DFT results

* (B, F) co-doped anatase TiO<sub>2</sub> (1 B_Ti + 1 F_O in 8 f.u.), lowest arrangement found, stress-free, space group P1, the ideal anatase cell's axes a ≤ b, single domain at 0 K and fixed strain: DFT (LDA) (remark: the same calculation in r2SCAN+rVV10 missed its lab check; the cell is polar, so this may be a frozen ferroelectric's response) secant permittivity along a between ±1 MV/cm 42.7, polarization change ΔP along a under 1 MV/cm applied in the dielectrically stiffer sense 3.61 μC/cm², energy-storage density W at E = 1 MV/cm (E ∥ a, stiffer sense) 1.78 J/cm³, polarization change ΔP along a under 1 MV/cm applied in the dielectrically softer sense 3.77 μC/cm², W<sub>st</sub> (1 MV/cm, E ∥ a, softer sense) 1.89 J/cm³
* B at the Rh(111)/3C-SiC(111) coincidence interface with Si-terminated SiC, one solute atom per 0.75 nm², matched at 4:3 surface cells, rotated by 30°, SiC strained by 0.7% and 0.7%: RPBE (remark: the same calculation in r2SCAN missed its lab check; an idealized interface, with no sites tried inside the SiC; a lower, rearranged form isn't counted; the conductor would break within itself first) Rice-Wang change in work of separation per solute atom, solute on the Rh fracture surface (negative if embrittling) 0.04 eV
* a free-standing (100) film of 8 cation layers cut from polar orthorhombic (Pmn21) HfO2, indexed on a 3.4 × 5.1 × 3.8 Å cell, bare: r2SCAN+rVV10 (remark: not checked against measurements; the k-mesh can miss a band edge) ionization energy averaged over both surfaces 5.66 eV, electron affinity averaged over both surfaces 1.97 eV, calculated band gap E<sub>g</sub> (counting any surface states) 3.69 eV
* amorphous Si<sub>2</sub>N<sub>2</sub>O surface terminated with 1.7 NH<sub>2</sub>, 3.4 OH and 3.4 NH groups per nm², reaction N-H* + Ge2H6 → N-GeH2(GeH3)* + H2, 1.18 nm² cell: r2SCAN+rVV10 (remark: its edge-sharing tetrahedra may be unusually reactive; one patch of a glass that a learned potential made; the slab has a lower form) final-state (FS) bond length of the new Ge–N bond 1.85 Å
* isolated system of one neutral boron atom and one neutral cobalt atom, lowest electronic state found, head-on collision, by centre-of-mass energy: scalar-relativistic MP2 (remark: not checked against measurements; far from CCSD(T), as second order isn't enough) turning-point distance for a collision energy of 1 eV 1.143 Å, turning-point distance for a collision energy of 3 eV 1.103 Å, turning-point distance for a collision energy of 10 eV 1.004 Å, turning-point distance for a collision energy of 30 eV 0.858 Å
* SiH* on Ni(111), 0.85 nm² cell: optB88-vdW//rev-vdW-DF2 (remark: not checked against measurements; at best metastable in rev-vdW-DF2) average formation energy per adsorbed species at 15.3 per square nanometre, relative to SiH<sub>4</sub> and H<sub>2</sub> in the gas phase -0.52 eV
* amorphous SiBCN (hydrogen content 8 at.%, cell composition Si<sub>28</sub>B<sub>24</sub>N<sub>54</sub>C<sub>8</sub>H<sub>10</sub>), reaction Si-C + H2 → Si-H + H-C of one molecule with one Si-C bond, at one 1.9 Å bond picked as typical, with the attacked Si bonded to 3 N and 1 C, and the leaving C to 2 B and 2 Si at angles of 99°, 107° and 119° to the bond: r2SCAN+rVV10 (remark: the glass is a bond-switching model; this glass's gap and easiest reactions may be those of defects) ZPVE contribution to the reactant-complex energy (w.r.t. the infinitely separated molecule and glass) 0.06 eV, ΔZPE of reaction (vs. free molecule + bare glass) 0.27 eV
* Li dissolved interstitially in a-Si:H with 10% H, charge +1, mean over cells: HSE06 on r2SCAN geometries (remark: not checked against measurements; a learned potential made the glass; a saddle is unconfirmed) E<sub>m</sub> for migration 10 Å away from the lowest-energy site 0.77 eV
* N on O's site in amorphous In-Ga-Zn oxide (In:Ga:Zn = 10:1:1), at an O site originally bonded to Zn at 1.97 Å, In at 2.13 Å, Ga at 2.15 Å, In at 2.21 Å, Fermi level at the conduction band minimum, against ½N2 and ½O2: HSE06 (relaxed in HSE06) (remark: a learned potential made the glass; not checked against measurements, and a related check on crystals missed; one site in one model) formation energy of the defect in the +1 charge state 5.05 eV, formation energy of the defect in the 0 charge state 4.63 eV, formation energy of the defect in the -1 charge state 4.49 eV
* a-In–Ga–Zn–O with cation ratio In:Ga:Zn = 2:1:2, Zn atom (bonded to 4 O at 1.92 to 2.06 Å), defect-free, quenched sample 4: r2SCAN with semicore states (remark: such values missed their lab check; a learned potential made the glass; the sign means little, as η is near 1) QCC C_Q for Zn-67 -12.2 MHz
* interstitial H near the interfaces of the Si(001)/SiO<sub>2</sub>/HfO<sub>2</sub> stack, 0.2 Å into the amorphous SiO2 from interface 1, the upper (001) face of Si against SiO2, bonded to 2 Si at charge +1, bonded to 1 Si at charge -1: DFT-HSE06 (remark: one site in one model; its depth differs with its charge; this method missed its lab check) effective U for charge state 0 -0.13 eV
* the reaction BH3* → BH2* + H* on Mo(110) precovered with 8.0 O per nm², 1.12 nm² cell: harmonic transition-state theory on RPBE//rev-vdW-DF2 log10(k<sub>rev</sub>/s⁻¹) at 300 °C, per site at unit coverages 9.8
* Si, C interstitial, charge +1, 1 unpaired electron, no free-carrier scattering, 1e20 defects/cm³: r2SCAN + T-matrix and Boltzmann transport (remark: this method missed its lab check on dopants that give free carriers; leaves out scattering by the defect's spin or reorientation) mean phonon-defect scattering rate τ⁻¹ at a frequency of 1 THz 0.38 ns⁻¹, mean phonon-defect scattering rate τ⁻¹ at a frequency of 1.5 THz 2.7 ns⁻¹, mean phonon-defect scattering rate τ⁻¹ at a frequency of 2 THz 16 ns⁻¹, mean phonon-defect scattering rate τ⁻¹ at a frequency of 3 THz 120 ns⁻¹, mean phonon-defect scattering rate τ⁻¹ at a frequency of 4 THz 110 ns⁻¹, mean phonon-defect scattering rate τ⁻¹ at a frequency of 6 THz 90 ns⁻¹
* bis(N,N'-diisopropylacetamidinato)iron adsorbed on hydroxylated α-Al2O3(0001), with 15.3 bridging OH per nm², coverage 0.73 per nm², intact: HSE06-D3//r2SCAN+rVV10 (remark: not checked against measurements) E<sub>ads</sub> (negative for stable adsorption) -1.37 eV
* a-MoO<sub>3</sub> with 4.1 OH/nm² (Mo native oxide model), reaction O-H* + MoO2Cl2 → O-MoO2Cl* + HCl at a full inhibitor layer of (dimethylamino)trimethylsilane (bound by SiMe3(NMe2) + H* → SiC3H9* + C2H7N; 2.7 per nm²), less one molecule per cell,, 1.46 nm² cell, gas at 10 Pa: transition-state theory on HSE06-D3(BJ)//r2SCAN+rVV10 (remark: not checked against measurements; from a constrained structure, not a true saddle; one patch of a glass that a learned potential made; with estimated vibrations) Arrhenius activation energy referenced to the adsorbed state at 400 °C 0.75 eV, lg(k/s⁻¹) for the reaction starting from the adsorbed state, 400 °C 7.6, log10 of the probability of reaction per gas-surface collision at 400 °C -3.2
* a-InGaZnO<sub>4</sub> (cooling rate 3 K/ps), O atom (bonded to 1 In, 1 Ga and 2 Zn at 1.89 to 2.19 Å), defect-free, quenched sample 7: HSE06 on r2SCAN geometries (remark: such values missed their lab check; a learned potential made the glass) oxygen-17 quadrupolar coupling C_Q 3.04 MHz